{"formula": "Co2Sr5N4", "sg": "P4/ncc", "xc": "r2SCAN meta-GGA", "distance to the next valence band of its spin [eV]": 0.00}
{"formula": "RuCu2Pb2Sr2O8Cl", "sg": "P4/mmm", "xc": "r2SCAN+U", "field gradient Vzz (Sr) [×10²¹ V/m²]": 2.40, "field gradient's asymmetry (Sr)": 0.00, "quadrupole coupling size (Sr) [MHz]": 17.7, "highest NQR line (Sr) [MHz]": 2.95, "field gradient Vzz (Pb) [×10²¹ V/m²]": -19.9, "field gradient's asymmetry (Pb)": 0.00}
{"formula": "Ga14AgMg", "sg": "P4/mmm", "xc": "r2SCAN meta-GGA", "colour CIELAB (L*)": 96, "colour CIELAB (a*)": 0.00, "colour CIELAB (b*)": 0.00, "colour CIELAB (C*)": 0.00}
{"formula": "Zn3PdHf2", "sg": "Fmmm", "xc": "r2SCAN meta-GGA", "mean Bader basin volume (Hf) [Å³]": 15.0, "mean Bader basin volume (Pd) [Å³]": 21.0, "mean Bader basin volume (Zn) [Å³]": 16.1}